{"compound": "Ta5W4Al", "space_group": "P4/mmm", "system": "(110) surface, 6.9 Å film", "method": "HSE12s", "remark": "doubtful: it includes the strain energy of another functional's geometry", "γ_surf [J m⁻²]": 3.11}
{"compound": "BeZnGe2As4(100)", "space_group": "I-42m, no. 121", "system": "8.3 Å thick layer", "method": "r²SCAN", "γ_surf [J m⁻²]": 1.07}
{"compound": "V3Mo2Ru(010)", "space_group": "Cmmm, no. 65", "system": "19.2 Å thick layer", "method": "HSE06", "remark": "doubtful: it includes the strain energy of another functional's geometry", "γ_surf [J m⁻²]": 3.09}
{"compound": "Sc2BiSe(10-10)", "space_group": "R-3m, no. 166", "system": "3.4 Å thick layer", "method": "HSE06", "remark": "doubtful: it includes the strain energy of another functional's geometry", "γ_surf [J m⁻²]": 0.92}
{"compound": "HfNbCS(11-20)", "space_group": "P-6m2, no. 187", "system": "5.0 Å thick layer", "method": "GGA-PBEsol", "γ_surf [J m⁻²]": 2.33}
{"compound": "Ta4Pt", "space_group": "I4/m", "system": "(100) surface, 7.1 Å film", "method": "HSE06", "remark": "doubtful: it includes the strain energy of another functional's geometry", "γ_surf [J m⁻²]": 2.62}
{"compound": "WMoIrAg(010)", "space_group": "Pmm2, no. 25", "system": "11.2 Å thick layer", "method": "r²SCAN", "γ_surf [J m⁻²]": 2.19}
{"compound": "CoNi5Zn6(010)", "space_group": "Cmmm, no. 65", "system": "5.8 Å thick layer", "method": "r²SCAN", "γ_surf [J m⁻²]": 1.79}
{"compound": "PbF3(001)", "space_group": "Fm-3m, no. 225", "system": "4.5 Å thick layer", "method": "LDA", "remark": "doubtful: it includes the strain energy of another functional's geometry", "γ_surf [J m⁻²]": 0.29}
{"compound": "MgZn2N2", "space_group": "P-3m1", "system": "(10-11) surface, 10.2 Å film", "method": "PBEsol+D3", "remark": "doubtful: it includes the strain energy of another functional's geometry", "γ_surf [J m⁻²]": 1.78}
{"compound": "Rb2Na3Br5(010)", "space_group": "C2/m, no. 12", "system": "6.7 Å thick layer", "method": "GGA-PBEsol", "γ_surf [J m⁻²]": 0.25}
{"compound": "beta-PtO2(001)", "space_group": "Pnnm, no. 58", "system": "7.9 Å thick layer", "method": "GGA-PBEsol", "γ_surf [J m⁻²]": 2.51}